First-principles data

| Formula | Space group | System | Method | Result |
|---|---|---|---|---|
| 4Hb-TaS2 | - | Cl_S (site 1 of 2), 1 in 24 | HSE06+D3(BJ) | density of states within about 0.4 eV of the Fermi level 0.435 states/eV per atom |
| D019 Fe3Sn | P63/mmc | Pt substituting for Sn, 1 in 6 | AM05 | density of states within about 0.4 eV of the Fermi level 0.823 states/eV per atom; spin polarisation near the Fermi level -29.82 %; largest spin moment on one atom 2.476 μB |
| N3 U2 | P-3m1 | Zr_U, 1 in 12 | rVV10 | density of states within about 0.4 eV of the Fermi level 1.137 states/eV per atom; spin polarisation near the Fermi level 75.29 %; net spin moment of the cell 16 μB; largest spin moment on one atom 1.209 μB |
| Ga3 Nb3 Sb3 Ti7 | P-62m | Al_Sb, 1 in 6 | r²SCAN | density of states within about 0.4 eV of the Fermi level 0.776 states/eV per atom |